DFT results

Crystal  Space group  Case  Theory  Remark  Result  measured
Cs2MgPb  Cmcm  neutral Pb-on-Mg antisite, 32-atom host supercell  HSE06  doubtful  calculated gap between filled and empty levels 0.176 eV  -
CdSn3Te4  P4/mmm  -  TASK  -  calculated band gap 0.00 eV  CdSn3Te4 (rock salt, Fm-3m): optical gap 0.8 eV (film, direct, optical transmittance)
Ga2TeSe  C2/m  -  MS0  -  hole mass (harmonic mean over directions) 0.304 m_e  -
ZrNi2Si2  I4/mmm  substitutional Au on the Ni site, 1 of 10 replaced  r2SCAN  -  density of states within about 0.4 eV of the Fermi level 0.536 states/eV per atom  -
TaNbC  P3m1  V substituting for Nb, 16.7% V  MVS  -  density of states within about 0.4 eV of the Fermi level 0.290 states/eV per atom  -
HCoO2  R-3m  (10-10) surface, 5.8 Å film  r²SCAN+rVV10  -  surface energy 3.04 J/m²  -
LaNi6Si4  P-6m2  Ga substituting for Si (9-fold site), 1 in 12  r2SCAN  -  density of states within about 0.4 eV of the Fermi level 0.541 states/eV per atom  -
ScZr4Cu  P4/mmm  (110) surface, 4.5 Å film  PBEsol  -  surface energy 1.52 J/m²  -
Pt4Ni4Ge5Si3  Cm  neutral missing Ge atom (site 3 of 4), 32-atom host supercell  LDA  -  density of states within about 0.4 eV of the Fermi level 0.347 states/eV per atom  -
Nb2Ru3Al  P4/mmm  (110) surface, 8.7 Å film  BEEF-vdW  doubtful  density of states within about 0.2 eV of the Fermi level 0.531 states/eV per atom  -
(100) LaRhNiAl2 surface  P4/nmm  8.5 Å thin film  HSE06  -  density of states within about 0.2 eV of the Fermi level 0.570 states/eV per atom  -
(101) LaRhGeO surface  P4/nmm  11.1 Å thin film  PBEsol  -  surface energy 1.42 J/m²  -
(10-10) CsMgBr3 surface  P63/mmc  19.6 Å thin film  HSE06  -  calculated smallest direct gap 5.340 eV  -
Ga3Al3N5P  Cm  neutral missing N atom (site 4 of 5), 36-site supercell, all Δμ = 0 relative to the elemental phases  r²SCAN+SOC  -  formation energy 4.91 eV  -
(11-20) 2H-Au surface  -  5.7 Å thin film  HSE03  doubtful: it includes the strain energy of another functional's geometry  surface energy 0.96 J/m²  Au (Fm-3m): mean surface energy 1.37 J/m² (in ultra high vacuum or helium)
TiRh3In2  P4/mmm  Hf substituting for Ti, 1 in 4  r2SCAN  -  substitution energy -0.18 eV  -
Cs5Br3I2  C2/m  substitutional S on the I site, 1 of 6 replaced  DD-r²SCANH  -  calculated gap between filled and empty levels 4.427 eV; net spin moment of the cell 1 μB; largest spin moment on one atom 0.513 μB  -
Pt5AlSn  P4/mmm  neutral Pt vacancy (11-fold site), 28-atom cell  HSE06  -  density of states within about 0.4 eV of the Fermi level 0.333 states/eV per atom  -
TiIrPdCu  F-43m  -  PBEsol  -  formation energy -0.48 eV per atom  -
Be4Si4SbNAs6  P1  -  r²SCAN+D3(BJ)  doubtful: it includes the strain energy of another functional's geometry  formation energy -0.21 eV per atom  -
V3MoGe8  Immm  -  r2SCAN  -  volume 14.6 Å³ per atom  -
(100) Mg5Se4Te surface  I-4m2  4.3 Å thin film  r2SCAN  -  ionization potential 5.93 eV  -
(100) Y3PSb2 surface  I4/mmm  4.2 Å thin film  r2SCAN  -  mean distance to the nearest neighbour 2.836 Å; distance between the film's outermost nuclei 2.856 Å; shortest distance between two atoms 2.677 Å  -
(11-20) Ti4AuAsN2 surface  P-6m2  7.7 Å thin film  PBEsol  -  density of states within about 0.2 eV of the Fermi level 0.554 states/eV per atom  -